Crystal & Symmetry & Theory & Remark & Bulk/shear modulus ratio & Longitudinal sound velocity [km s⁻¹] & S-wave velocity V_S [km s⁻¹] & Mean acoustic wave velocity [km s⁻¹] & Debye temperature T_D [K] & Theoretical minimum κ_L [W/mK] \\
\hline
Ba3Au3Zn & C2/m & r2SCAN meta-GGA & metallic, and in good metals electrons carry most of the heat & 2.77 & 2.51 & 1.24 & 1.39 & 131 & 0.28 \\